Simulation summary

BEEF-vdW run on Sc3In2N5 (R-3m) finished: E_form = -0.97 eV/atom
GGA-PBEsol run on In2TaNbO8 (P2), +0.75% biaxial strain parallel to (010) finished: atomic volume = 12.1 Å³ per atom
GGA-PBEsol run on wurtzite CdTe (P63mc), uniaxial strain ε = -0.5% along [0001] finished: lowest q = 0 optical phonon frequency ν_opt (minus sign if imaginary) = 26.21 1/cm
AM05 run on CaGa2Si2 (P-3m1) finished: density of electronic states g(E) within roughly 0.2 eV on either side of the Fermi level = 0.206 states/eV per atom
sX-LDA run on α-O (C2/m), at 1.5 GPa (remark: without LO-TO splitting) finished: highest phonon wavenumber at q = 0 (without LO–TO splitting) = 1831 1/cm
GGA-PBEsol run on Rb4HFBr2 (P2/m) finished: K_0 = 15 GPa
GGA-PBEsol run on Pd5Sn (R32) finished: lowest q = 0 optical phonon frequency ν_opt (minus sign if imaginary) = 74.62 1/cm, 300 K lattice-scattering resistivity in the basal plane = 7.405 uOhm cm, c-axis resistivity due to electron-phonon scattering at 300 K = 16.06 uOhm cm, electron-phonon coupling parameter = 0.168, electron mean free path λ (300 K) = 12.39 nm
r²SCAN run on CsRbPb2Cl6 (Pmn21) finished: polycrystalline shear wave velocity = 1.403 km s⁻¹, Debye temperature Θ_D from the average sound velocity = 146.1 K